Computed values

Within PET-OMat-S+D3(BJ) (machine-learned potential), MgGeO3 (space group P21/m) is found to have a total-energy difference E − E_R$\bar{3}$ of 62.58 meV atom⁻¹. Within AM05, Sr2LaNbO6 (space group Fm-3m) is found to have a total-energy difference E − E_R$\bar{3}$ of 128.2 meV atom⁻¹. Within PET-OMat-S (machine-learned potential), scandium(III) selenide (space group Immm) is found to have a total-energy difference E − E_R$\bar{3}$ of 9.33 meV atom⁻¹. Within r2SCAN, LiNbO3-type zinc metagermanate is found to have a total-energy difference E − E_R$\bar{3}$ of 63.61 meV atom⁻¹.